r2SCAN run on Pt5InGe [P4/mmm], +1.5% biaxial strain in the (001) plane finished: strain normal to the (001) plane = -1.750 %
r2SCAN run on NiPt2Fe [P4/mmm, tetragonal], +1.5% biaxial strain in the (001) plane finished: strain normal to the (001) plane = -1.738 %
r2SCAN+D3(BJ) run on ordered SnTaTe0.25Se0.75 [I4mm, tetragonal], +2% biaxial strain in the (001) plane finished: strain normal to the (001) plane = -0.805 %
r2SCAN run on In3Rh2Ru [I4/mmm, tetragonal], +2.25% biaxial strain in the (001) plane finished: strain normal to the (001) plane = -2.129 %
PBEsol run on MnCuCo4Sn2 [P4/mmm], -0.75% biaxial strain in the (001) plane finished: strain normal to the (001) plane = 1.312 %
PBEsol run on Co2UGe2 [I4/mmm, tetragonal], +1.6% biaxial strain in the (001) plane finished: strain normal to the (001) plane = -1.861 %
HSE06 run on K2NiF4-type Ca2GeO4, +1.5% biaxial strain in the (001) plane finished: strain normal to the (001) plane = -1.015 %
PBEsol run on Eu4Sb2O [I4/mmm, tetragonal], +0.8% biaxial strain in the (001) plane finished: strain normal to the (001) plane = -0.477 %
r2SCAN run on BiYO4 [I41/amd, tetragonal], -0.8% biaxial strain in the (001) plane finished: strain normal to the (001) plane = 0.518 %
PBEsol run on Pt5Cr [P4/mmm, tetragonal], +0.5% biaxial strain in the (001) plane finished: strain normal to the (001) plane = -0.538 %
r2SCAN run on CoRu4V5 [P4/mmm, tetragonal], -1.5% biaxial strain in the (001) plane finished: strain normal to the (001) plane = 1.752 %
r2SCAN run on Fe5Co2Ni [I4/mmm], -1% biaxial strain in the (001) plane finished: strain normal to the (001) plane = 1.126 %
r2SCAN run on ordered BaCoSi0.25Ge0.75 [I4mm, tetragonal], -1% biaxial strain in the (001) plane finished: strain normal to the (001) plane = 0.844 %
PBEsol run on Al7Ni3Pt2Co2 [P4/mmm, tetragonal], -2% biaxial strain in the (001) plane finished: strain normal to the (001) plane = 3.168 %
r2SCAN run on Rh4ZrY3 [P4/mmm, tetragonal], -2% biaxial strain in the (001) plane finished: strain normal to the (001) plane = 2.048 %
PBEsol run on GaCo2Mn4Si [P-4m2, tetragonal], +2.4% biaxial strain in the (001) plane (remark: doubtful) finished: strain normal to the (001) plane = -2.500 %